Relaxed structures from a DFT study of O on As's site next to O on As's site in AlAs (F-43m)

They can include metastable forms, forms that only their symmetry keeps from distorting, and reference structures, such as a clean host or a free molecule. Many lattices were held, and may come from another functional. Learned potentials proposed many of the starting structures, and made any amorphous part.

A supercell with the defect (108 Al, 106 As and 2 O atoms, charge +2), relaxed in r2SCAN:
216
Lattice="0 0 17.0359 0 17.0361 0 -17.0361 0 0" pbc="T T T"
Al -5.729 5.729 0.021
Al -8.518 8.518 0.006
Al -11.308 11.308 0.022
Al -3.188 3.188 0.317
Al -13.849 13.849 0.317
As -15.731 1.306 1.155
As -1.306 15.731 1.155
As -9.959 1.412 1.401
As -4.295 1.402 1.443
As -12.794 4.243 1.399
As -7.115 4.261 1.418
As -1.402 4.295 1.443
As -15.625 7.078 1.401
As -9.947 7.09 1.411
As -4.261 7.115 1.418
As -12.776 9.921 1.418
As -7.09 9.947 1.411
As -1.412 9.959 1.401
As -15.634 12.742 1.443
As -9.921 12.775 1.418
As -4.243 12.794 1.399
As -12.741 15.634 1.443
As -7.078 15.625 1.401
Al -14.291 -0.001 2.754
Al -8.518 0 2.814
Al -2.745 0.001 2.754
Al -0.001 2.745 2.754
Al -11.374 2.834 2.826
Al -14.202 5.663 2.826
Al -8.533 5.681 2.849
Al -11.355 8.503 2.849
Al -5.681 8.533 2.849
Al 0 8.518 2.814
Al -8.503 11.355 2.849
Al -2.834 11.374 2.826
Al -5.663 14.202 2.826
Al 0.001 14.291 2.754
Al -5.722 2.861 2.877
Al -2.861 5.722 2.877
Al -14.176 11.314 2.877
Al -11.314 14.176 2.877
As -12.829 1.399 4.192
As -1.412 1.412 4.239
As -15.637 4.208 4.193
As -1.399 12.829 4.192
As -15.624 15.624 4.239
As -4.208 15.637 4.193
As -7.116 1.412 4.263
As -9.953 4.249 4.257
As -4.267 4.267 4.263
As -12.788 7.084 4.257
As -7.101 7.101 4.259
As -1.412 7.116 4.263
As -15.624 9.921 4.263
As -9.936 9.935 4.259
As -4.249 9.953 4.257
As -12.77 12.77 4.263
As -7.084 12.788 4.257
As -9.92 15.624 4.263
Al -11.381 0.003 5.651
Al 0 0 5.675
Al -14.208 2.828 5.651
Al -8.534 2.839 5.69
Al -2.84 2.84 5.669
Al -17.033 5.655 5.651
Al -11.368 5.668 5.687
Al -5.688 5.688 5.692
Al -14.198 8.502 5.691
Al -8.518 8.518 5.687
Al -2.839 8.534 5.69
Al -11.348 11.348 5.692
Al -5.668 11.368 5.687
Al -0.003 11.381 5.651
Al -14.196 14.196 5.669
Al -8.502 14.197 5.691
Al -2.828 14.208 5.651
Al -5.655 17.033 5.651
As -15.618 1.419 7.088
As -9.952 1.41 7.102
As -4.26 1.421 7.086
As -12.795 4.242 7.095
As -7.105 4.257 7.103
As -1.421 4.26 7.086
As -15.627 7.085 7.102
As -9.943 7.094 7.099
As -4.257 7.105 7.103
As -12.78 9.932 7.103
As -7.094 9.943 7.099
As -1.41 9.952 7.102
As -15.616 12.777 7.086
As -9.932 12.78 7.103
As -4.242 12.795 7.096
As -12.776 15.616 7.086
As -7.085 15.627 7.102
As -1.419 15.618 7.088
Al -8.518 0 8.548
Al -2.837 0.005 8.503
Al -11.374 2.826 8.529
Al -5.682 2.835 8.519
Al -0.005 2.837 8.503
Al -14.21 5.662 8.529
Al -8.526 5.677 8.525
Al -2.835 5.682 8.519
Al -11.359 8.51 8.525
Al -5.677 8.526 8.525
Al 0 8.518 8.547
Al -14.201 11.354 8.519
Al -8.51 11.359 8.525
Al -2.826 11.374 8.529
Al -17.031 14.199 8.503
Al -11.354 14.201 8.519
Al -5.662 14.21 8.529
Al -14.199 17.031 8.503
As -1.433 1.433 9.918
As -9.949 4.251 9.942
As -4.261 4.261 9.934
As -12.786 7.088 9.942
As -7.101 7.101 9.94
As -9.936 9.936 9.94
As -4.251 9.949 9.942
As -12.776 12.776 9.934
As -7.088 12.786 9.942
As -15.604 15.604 9.918
As -12.803 1.403 9.954
As -7.067 1.413 9.977
As -15.634 4.234 9.954
As -1.413 7.067 9.977
As -15.624 9.97 9.977
As -1.403 12.803 9.955
As -9.971 15.624 9.977
As -4.234 15.634 9.954
Al 0 0 11.29
Al -5.611 0.011 11.417
Al -14.215 2.821 11.378
Al -8.529 2.831 11.36
Al -2.848 2.848 11.353
Al -0.011 5.611 11.417
Al -11.373 5.664 11.369
Al -5.681 5.681 11.354
Al -14.206 8.508 11.36
Al -8.518 8.518 11.363
Al -2.831 8.529 11.36
Al -17.026 11.425 11.417
Al -11.356 11.356 11.354
Al -5.664 11.373 11.369
Al -14.188 14.189 11.354
Al -8.508 14.206 11.36
Al -2.821 14.215 11.378
Al -11.425 17.026 11.417
As -15.664 1.373 12.779
As -9.957 1.408 12.783
As -12.803 4.234 12.791
As -7.1 4.253 12.775
As -15.629 7.08 12.783
As -9.946 7.092 12.778
As -4.253 7.1 12.775
As -12.784 9.937 12.776
As -7.092 9.946 12.778
As -1.408 9.957 12.783
As -9.937 12.784 12.776
As -4.234 12.804 12.791
As -7.08 15.63 12.783
As -1.372 15.664 12.779
As -4.143 1.43 12.88
As -1.43 4.143 12.88
As -15.607 12.894 12.88
As -12.894 15.607 12.88
Al -8.518 0 14.187
Al -11.437 2.758 14.199
Al -5.694 2.82 14.187
Al -14.279 5.599 14.2
Al -8.544 5.653 14.197
Al -2.82 5.694 14.187
Al -11.384 8.493 14.197
Al -5.653 8.544 14.197
Al 0 8.519 14.187
Al -14.217 11.343 14.188
Al -8.493 11.384 14.197
Al -2.759 11.437 14.199
Al -11.342 14.217 14.188
Al -5.6 14.279 14.2
Al -2.51 0.162 14.297
Al -0.162 2.51 14.297
Al -16.875 14.526 14.297
Al -14.526 16.875 14.297
O -1.039 1.038 15.196
O -15.997 15.998 15.196
As -12.921 1.292 15.595
As -7.11 1.424 15.613
As -15.746 4.115 15.595
As -9.989 4.214 15.6
As -4.314 4.314 15.581
As -12.824 7.047 15.6
As -7.112 7.112 15.597
As -1.424 7.11 15.613
As -15.613 9.927 15.613
As -9.925 9.925 15.597
As -4.214 9.99 15.6
As -12.725 12.725 15.582
As -7.047 12.823 15.601
As -1.292 12.921 15.595
As -9.927 15.613 15.613
As -4.115 15.746 15.595
Al 0 0 16.389
Al -11.361 -0.001 16.991
Al -5.675 0.002 16.991
Al -14.213 2.823 17.018
Al -8.54 2.841 17.029
Al -11.371 5.665 17.024
Al -0.002 5.675 16.991
Al -14.196 8.496 17.029
Al -2.84 8.54 17.029
Al -5.665 11.371 17.024
Al 0.002 11.361 16.991
Al -8.496 14.196 17.03
Al -2.823 14.213 17.018

A supercell with the defect (256 Al, 254 As and 2 O atoms, charge +2), relaxed in r2SCAN:
512
Lattice="0 0 22.7146 0 22.7148 0 -22.7148 0 0" pbc="T T T"
Al 0 0 0.006
Al -8.525 2.842 0.007
Al -11.361 5.68 0.002
Al -5.685 5.685 0.008
Al -14.198 8.517 0
Al -8.521 8.521 0.003
Al -2.842 8.525 0.007
Al -17.035 11.354 0.001
Al -11.357 11.357 0.001
Al -5.68 11.361 0.002
Al -19.872 14.189 0.007
Al -14.194 14.194 0.003
Al -8.517 14.198 0.001
Al -17.03 17.03 0.008
Al -11.354 17.035 0.001
Al -14.189 19.872 0.007
As -21.295 1.42 1.416
As -15.637 1.416 1.399
As -9.94 1.418 1.42
As -4.251 1.417 1.409
As -18.467 4.247 1.401
As -12.781 4.257 1.418
As -7.099 4.258 1.42
As -1.417 4.251 1.409
As -21.299 7.078 1.399
As -15.62 7.095 1.417
As -9.939 7.098 1.419
As -4.258 7.099 1.42
As -18.458 9.934 1.418
As -12.778 9.937 1.419
As -7.098 9.939 1.419
As -1.418 9.94 1.42
As -21.297 12.774 1.42
As -15.617 12.776 1.419
As -9.937 12.778 1.419
As -4.257 12.781 1.418
As -18.456 15.616 1.42
As -12.776 15.617 1.419
As -7.095 15.62 1.417
As -1.416 15.637 1.399
As -21.298 18.464 1.409
As -15.616 18.456 1.42
As -9.934 18.458 1.418
As -4.247 18.467 1.401
As -18.464 21.298 1.409
As -12.774 21.297 1.42
As -7.078 21.299 1.399
As -1.42 21.295 1.416
Al -19.877 0 2.84
Al -14.205 0.002 2.831
Al -8.51 -0.002 2.831
Al -2.838 0 2.84
Al -17.041 2.839 2.833
Al -11.36 2.839 2.841
Al -5.677 2.838 2.837
Al 0 2.838 2.84
Al -19.875 5.673 2.833
Al -14.199 5.678 2.84
Al -8.52 5.68 2.842
Al -2.838 5.677 2.837
Al -17.037 8.516 2.84
Al -11.358 8.519 2.84
Al -5.68 8.52 2.842
Al 0.002 8.51 2.831
Al -19.875 11.354 2.841
Al -14.196 11.357 2.84
Al -8.519 11.358 2.84
Al -2.839 11.36 2.841
Al -17.035 14.195 2.842
Al -11.357 14.196 2.84
Al -5.678 14.199 2.84
Al -0.002 14.205 2.831
Al -19.877 17.037 2.837
Al -14.195 17.035 2.842
Al -8.516 17.037 2.84
Al -2.839 17.041 2.833
Al -17.037 19.877 2.837
Al -11.354 19.875 2.841
Al -5.673 19.875 2.833
Al 0 19.877 2.84
As -18.457 1.419 4.257
As -12.781 1.418 4.259
As -7.098 1.419 4.256
As -1.42 1.42 4.257
As -21.296 4.258 4.257
As -15.621 4.256 4.258
As -9.939 4.258 4.26
As -4.258 4.258 4.256
As -18.459 7.094 4.258
As -12.778 7.098 4.259
As -7.098 7.098 4.26
As -1.419 7.098 4.256
As -21.297 9.933 4.259
As -15.617 9.937 4.259
As -9.938 9.938 4.259
As -4.258 9.939 4.26
As -18.457 12.776 4.26
As -12.777 12.777 4.259
As -7.098 12.778 4.259
As -1.418 12.781 4.259
As -21.296 15.617 4.256
As -15.617 15.617 4.26
As -9.937 15.617 4.259
As -4.256 15.621 4.258
As -18.457 18.457 4.256
As -12.776 18.457 4.26
As -7.094 18.459 4.258
As -1.419 18.457 4.257
As -21.295 21.295 4.258
As -15.617 21.296 4.256
As -9.933 21.297 4.259
As -4.258 21.296 4.257
Al -17.036 -0.001 5.676
Al -11.357 0 5.687
Al -5.679 0 5.677
Al 0 0 5.676
Al -19.877 2.838 5.676
Al -14.202 2.837 5.683
Al -8.518 2.839 5.68
Al -2.84 2.84 5.677
Al -17.041 5.673 5.684
Al -11.359 5.679 5.68
Al -5.678 5.678 5.68
Al 0 5.679 5.677
Al -19.878 8.512 5.683
Al -14.198 8.517 5.68
Al -8.519 8.519 5.679
Al -2.839 8.518 5.68
Al -17.036 11.355 5.68
Al -11.357 11.357 5.679
Al -5.679 11.359 5.68
Al 0 11.357 5.687
Al -19.876 14.196 5.679
Al -14.196 14.196 5.679
Al -8.517 14.198 5.68
Al -2.837 14.202 5.683
Al -17.037 17.037 5.68
Al -11.355 17.036 5.68
Al -5.673 17.041 5.684
Al 0.001 17.036 5.676
Al -19.875 19.875 5.677
Al -14.196 19.876 5.679
Al -8.512 19.878 5.683
Al -2.838 19.877 5.676
As -21.296 1.419 7.096
As -15.628 1.417 7.108
As -9.925 1.418 7.113
As -4.261 1.421 7.095
As -18.465 4.25 7.11
As -12.78 4.258 7.1
As -7.097 4.257 7.1
As -1.421 4.261 7.095
As -21.299 7.088 7.109
As -15.619 7.096 7.1
As -9.938 7.098 7.099
As -4.257 7.097 7.1
As -18.457 9.935 7.1
As -12.778 9.937 7.098
As -7.098 9.938 7.099
As -1.418 9.925 7.113
As -21.298 12.79 7.113
As -15.617 12.777 7.099
As -9.937 12.778 7.098
As -4.258 12.78 7.1
As -18.458 15.617 7.1
As -12.777 15.617 7.099
As -7.096 15.619 7.1
As -1.417 15.628 7.108
As -21.294 18.454 7.095
As -15.617 18.458 7.1
As -9.935 18.457 7.1
As -4.25 18.465 7.11
As -18.454 21.294 7.095
As -12.79 21.298 7.113
As -7.088 21.299 7.109
As -1.419 21.296 7.096
Al -14.219 -0.002 8.539
Al -8.496 0.003 8.54
Al -2.84 0.003 8.507
Al -17.048 2.83 8.532
Al -11.359 2.838 8.519
Al -5.678 2.837 8.52
Al -0.003 2.84 8.507
Al -19.885 5.667 8.532
Al -14.203 5.675 8.522
Al -8.519 5.678 8.517
Al -2.837 5.678 8.52
Al -17.04 8.512 8.522
Al -11.359 8.518 8.518
Al -5.678 8.519 8.517
Al -0.003 8.496 8.54
Al -19.877 11.355 8.519
Al -14.197 11.356 8.518
Al -8.518 11.359 8.518
Al -2.838 11.359 8.519
Al -17.036 14.196 8.517
Al -11.356 14.197 8.518
Al -5.675 14.203 8.522
Al 0.002 14.219 8.539
Al -19.878 17.036 8.52
Al -14.196 17.036 8.517
Al -8.512 17.04 8.522
Al -2.83 17.048 8.532
Al -22.712 19.874 8.507
Al -17.036 19.878 8.52
Al -11.355 19.877 8.519
Al -5.667 19.884 8.532
Al -19.874 22.712 8.507
As -12.784 1.418 9.942
As -1.434 1.434 9.919
As -15.629 4.252 9.947
As -9.937 4.257 9.939
As -4.26 4.26 9.937
As -18.463 7.086 9.947
As -12.78 7.096 9.938
As -7.098 7.098 9.938
As -21.297 9.931 9.942
As -15.619 9.935 9.939
As -9.938 9.938 9.938
As -4.257 9.937 9.939
As -18.458 12.778 9.939
As -12.777 12.777 9.938
As -7.096 12.78 9.938
As -1.418 12.784 9.942
As -15.616 15.616 9.938
As -9.935 15.619 9.939
As -4.252 15.629 9.947
As -18.455 18.455 9.937
As -12.778 18.458 9.939
As -7.086 18.463 9.947
As -21.281 21.281 9.919
As -9.931 21.297 9.942
As -18.479 1.407 9.958
As -7.055 1.414 9.979
As -21.308 4.236 9.959
As -1.414 7.055 9.979
As -21.302 15.659 9.978
As -1.407 18.479 9.958
As -15.659 21.302 9.978
As -4.236 21.308 9.959
Al 0 0 11.29
Al -11.358 0 11.355
Al -5.613 0.007 11.418
Al -19.888 2.826 11.381
Al -14.209 2.833 11.362
Al -8.515 2.836 11.355
Al -2.847 2.847 11.355
Al -0.007 5.614 11.417
Al -17.047 5.668 11.369
Al -11.361 5.676 11.357
Al -5.679 5.679 11.352
Al -19.882 8.506 11.362
Al -14.201 8.513 11.36
Al -8.519 8.519 11.356
Al -2.836 8.515 11.355
Al -17.039 11.354 11.357
Al -11.358 11.358 11.357
Al -5.676 11.361 11.357
Al 0 11.358 11.355
Al -19.879 14.2 11.355
Al -14.196 14.196 11.356
Al -8.513 14.201 11.36
Al -2.833 14.209 11.362
Al -17.036 17.036 11.352
Al -11.354 17.039 11.357
Al -5.668 17.047 11.369
Al -22.708 17.101 11.417
Al -19.868 19.868 11.355
Al -14.2 19.879 11.355
Al -8.506 19.882 11.362
Al -2.826 19.888 11.381
Al -17.101 22.708 11.417
As -21.342 1.373 12.78
As -15.637 1.405 12.787
As -9.939 1.42 12.775
As -18.477 4.238 12.794
As -12.786 4.253 12.778
As -7.093 4.256 12.776
As -21.31 7.078 12.788
As -15.628 7.087 12.782
As -9.939 7.096 12.776
As -4.256 7.093 12.776
As -18.462 9.929 12.778
As -12.779 9.936 12.778
As -7.096 9.939 12.776
As -1.42 9.939 12.775
As -21.294 12.776 12.775
As -15.619 12.776 12.776
As -9.936 12.779 12.778
As -4.253 12.786 12.778
As -18.459 15.622 12.776
As -12.776 15.619 12.776
As -7.087 15.628 12.782
As -1.405 15.637 12.788
As -15.622 18.459 12.776
As -9.929 18.463 12.778
As -4.238 18.477 12.794
As -12.776 21.294 12.775
As -7.078 21.31 12.788
As -1.373 21.342 12.78
As -4.141 1.426 12.879
As -1.426 4.141 12.879
As -21.29 18.574 12.878
As -18.573 21.29 12.878
Al -14.188 0.003 14.19
Al -17.107 2.766 14.201
Al -11.36 2.839 14.194
Al -5.693 2.816 14.186
Al -19.95 5.607 14.201
Al -14.222 5.653 14.198
Al -8.524 5.674 14.193
Al -2.816 5.693 14.186
Al -22.712 8.527 14.19
Al -17.063 8.492 14.198
Al -11.365 8.511 14.198
Al -5.674 8.524 14.193
Al -14.204 11.35 14.199
Al -19.876 11.355 14.194
Al -8.511 11.365 14.198
Al -2.838 11.36 14.194
Al -17.042 14.191 14.193
Al -11.35 14.204 14.199
Al -5.653 14.222 14.198
Al -0.003 14.188 14.19
Al -19.899 17.022 14.186
Al -14.191 17.042 14.193
Al -8.492 17.063 14.198
Al -2.766 17.107 14.201
Al -17.022 19.899 14.186
Al -11.355 19.876 14.194
Al -5.607 19.95 14.201
Al -8.527 22.712 14.19
Al -2.514 0.159 14.298
Al -0.159 2.514 14.298
Al -22.556 20.201 14.298
Al -20.201 22.556 14.298
O -1.041 1.041 15.195
O -21.674 21.674 15.195
As -18.596 1.296 15.593
As -12.778 1.42 15.616
As -7.113 1.424 15.611
As -21.42 4.118 15.593
As -15.665 4.211 15.605
As -9.941 4.26 15.615
As -4.307 4.307 15.581
As -18.505 7.049 15.605
As -12.795 7.083 15.614
As -7.115 7.115 15.603
As -1.424 7.113 15.611
As -21.294 9.937 15.616
As -15.633 9.92 15.614
As -9.94 9.94 15.614
As -4.26 9.941 15.615
As -18.456 12.774 15.616
As -12.775 12.775 15.613
As -7.083 12.795 15.614
As -1.42 12.778 15.616
As -21.292 15.602 15.611
As -15.599 15.599 15.603
As -9.92 15.633 15.614
As -4.211 15.665 15.605
As -18.41 18.41 15.58
As -12.774 18.456 15.616
As -7.049 18.505 15.605
As -1.296 18.596 15.593
As -15.602 21.292 15.611
As -9.937 21.294 15.616
As -4.118 21.42 15.593
Al 0 0 16.389
Al -17.035 0.004 16.99
Al -11.357 0 17.032
Al -19.89 2.825 17.018
Al -14.205 2.839 17.03
Al -8.532 2.841 17.036
Al -22.712 5.68 16.989
Al -17.05 5.664 17.023
Al -11.364 5.679 17.035
Al -19.876 8.509 17.03
Al -14.204 8.511 17.037
Al -8.528 8.528 17.041
Al -2.841 8.532 17.036
Al -17.036 11.351 17.036
Al -11.358 11.358 17.037
Al -5.679 11.364 17.035
Al 0 11.357 17.032
Al -19.873 14.185 17.037
Al -14.186 14.186 17.041
Al -8.511 14.204 17.037
Al -2.839 14.205 17.03
Al -11.351 17.036 17.036
Al -5.664 17.05 17.023
Al -0.004 17.035 16.99
Al -14.185 19.873 17.037
Al -8.509 19.876 17.03
Al -2.825 19.89 17.018
Al -5.68 22.712 16.989
Al -5.726 5.726 17.056
Al -16.99 16.99 17.053
Al -3.176 3.176 17.348
Al -19.54 19.54 17.348
As -21.409 1.306 18.194
As -1.306 21.409 18.194
As -15.636 1.413 18.437
As -18.474 4.241 18.434
As -21.302 7.078 18.437
As -15.63 7.084 18.447
As -7.085 15.63 18.447
As -1.413 15.636 18.437
As -4.241 18.474 18.434
As -7.078 21.302 18.437
As -9.94 1.419 18.455
As -4.292 1.395 18.477
As -12.783 4.256 18.452
As -7.111 4.261 18.458
As -1.395 4.292 18.477
As -9.941 7.099 18.454
As -4.261 7.111 18.458
As -18.459 9.931 18.452
As -12.78 9.935 18.453
As -7.099 9.941 18.454
As -1.419 9.94 18.455
As -21.296 12.775 18.455
As -15.617 12.774 18.454
As -9.935 12.78 18.453
As -4.256 12.783 18.452
As -18.455 15.611 18.458
As -12.774 15.617 18.454
As -21.321 18.424 18.477
As -15.61 18.455 18.458
As -9.931 18.459 18.452
As -18.424 21.321 18.477
As -12.775 21.296 18.455
Al -19.97 0.003 19.794
Al -22.712 2.745 19.794
Al -0.003 19.97 19.794
Al -2.746 22.712 19.794
Al -14.198 0.005 19.862
Al -17.052 2.833 19.86
Al -11.361 2.84 19.874
Al -5.719 2.855 19.914
Al -19.882 5.662 19.86
Al -14.205 5.674 19.873
Al -8.529 5.686 19.883
Al -2.855 5.719 19.914
Al -22.709 8.517 19.862
Al -17.041 8.51 19.873
Al -11.361 8.519 19.877
Al -5.686 8.529 19.883
Al -19.875 11.353 19.874
Al -14.196 11.354 19.877
Al -8.519 11.361 19.877
Al -2.84 11.361 19.874
Al -17.03 14.188 19.882
Al -11.354 14.196 19.877
Al -5.674 14.205 19.873
Al -0.005 14.198 19.862
Al -19.862 16.998 19.915
Al -14.188 17.03 19.882
Al -8.51 17.041 19.873
Al -2.833 17.052 19.86
Al -16.998 19.862 19.915
Al -11.353 19.875 19.874
Al -5.662 19.882 19.86
Al -8.517 22.709 19.862
As -18.511 1.402 21.229
As -21.313 4.203 21.229
As -1.402 18.511 21.229
As -4.204 21.313 21.229
As -12.781 1.42 21.29
As -7.11 1.405 21.304
As -1.407 1.407 21.274
As -15.631 4.247 21.285
As -9.941 4.258 21.295
As -4.26 4.26 21.299
As -18.468 7.084 21.285
As -12.782 7.095 21.292
As -7.099 7.099 21.296
As -1.405 7.11 21.304
As -21.295 9.933 21.29
As -15.62 9.933 21.292
As -9.938 9.938 21.294
As -4.258 9.941 21.295
As -18.457 12.774 21.295
As -12.777 12.777 21.294
As -7.095 12.782 21.292
As -1.42 12.781 21.29
As -21.31 15.605 21.304
As -15.616 15.616 21.295
As -9.933 15.62 21.292
As -4.247 15.631 21.285
As -18.455 18.455 21.299
As -12.774 18.457 21.295
As -7.084 18.467 21.285
As -21.308 21.308 21.274
As -15.605 21.31 21.305
As -9.933 21.295 21.29
Al -17.07 0.005 22.688
Al -11.357 0 22.71
Al -19.886 2.829 22.692
Al -14.203 2.839 22.711
Al -2.834 2.834 22.708
Al -22.71 5.645 22.688
Al -17.04 5.674 22.711
Al -19.876 8.512 22.711
Al 0 11.357 22.71
Al -2.839 14.203 22.711
Al -5.674 17.04 22.711
Al -0.005 17.07 22.688
Al -19.881 19.881 22.709
Al -8.512 19.876 22.711
Al -2.829 19.886 22.692
Al -5.645 22.71 22.688
